First-principles data

crystal, case, functional, remark, result
gaseous NbF4(OiPr)⁺, "doublet, cation of: tetrafluoro(isopropoxo)niobium", ωB97X-D3(BJ), the ion is at best metastable, highest Hirshfeld-partitioned spin population at a single F center 0.01; Hirshfeld spin population on the isopropoxide ligand 0.97
gaseous NbF4(NEtMe)⁻, "doublet, anion of: (ethylmethylamido)tetrafluoroniobium", ωB97X-D3(BJ), -, highest Hirshfeld-partitioned spin population at a single F center 0.06; Hirshfeld spin population on the NEtMe ligand 0.05